First-principles data

1. Ca1 Ga3 Sr2 Zn4 (P-4m2, no. 115): r²SCAN principal component of the electric field gradient at the strontium site 3.02 ×10²¹ V/m², EFG asymmetry (Sr) 0.63, unsigned quadrupole coupling constant (QCC) of Sr 22.3 MHz, frequency of the uppermost Sr NQR line 3.59 MHz, principal component of the electric field gradient at the calcium site 2.51 ×10²¹ V/m², EFG asymmetry (Ca) 0.00
2. Cu1 La1 (Pm-3m, no. 221): r²SCAN average partial charge on lanthanum by Bader partitioning 1.21 e, average partial charge on copper by Bader partitioning -1.21 e
3. Mg6 Pd1 Rh2 (P-3m1, no. 164): r²SCAN mean Bader basin volume V_Bader of Mg 6.4 Å^3, mean Bader basin volume V_Bader of Rh 41.9 Å^3, mean Bader basin volume V_Bader of Pd 28.0 Å^3
4. Nb2 Pd8 Pt1 (C2/m, no. 12): r²SCAN (remark: metallic, and in good metals electrons carry most of the heat) ratio of bulk to shear moduli (K/G) 2.63, longitudinal elastic wave velocity (v_l) 5.05 km/s, shear wave velocity 2.54 km/s, average sound velocity 2.84 km/s, Debye temperature (Θ_D) 341 K, theoretical minimum κ_L 0.92 W/m-K